DFT results

| crystal | space group | case | theory | result |
|---|---|---|---|---|
| B20 manganese monosilicide | - | +1% biaxial strain in the (001) plane, other dimensions held | PBEsol | avg. NN distance r$_{NN}$ 2.272 angstrom; minimum first-shell distance around Si 2.272 angstrom; longest Si bond length in the first coordination shell 2.791 angstrom |
| Sc$_2$LaAlO$_6$ | R3 | - | PBE | theoretical E$_g$^dir 4.314 eV |